Computed values

1. the gas-phase ligand exchange IrH(CO)4 + Zn(C2H5)2 → Ir(C2H5)(CO)4 + ZnH(C2H5): ωB97X-D3(BJ) length of the new iridium–carbon bond in the first reaction product 2.17 Å, Ir-C Mayer BO (bond formed, product 1) 0.78, partial atomic charge (Hirshfeld) on Ir in product 1 0.04 e, new Zn–H bond length in the second product 1.54 Å, second-product Mayer bond order for the newly created Zn–H bond 0.94, Hirshfeld charge at the Zn center of the second product 0.41 e
2. the gas-phase protolysis Ir(CH2CHCHCH2)Cp + HI → Ir(CH2CHCHCH2)I + CpH: ωB97X-D3(BJ) first reactant's reacting Ir–C bond length 2.19 Å, Ir–C Mayer bond order in the first reactant (reacting bond) 2.16, first reactant's Hirshfeld charge on iridium 0.15 e, reacting H-I bond distance in reactant 2 1.61 Å, Mayer bond index for the H-I bond that reacts in the second reactant 0.99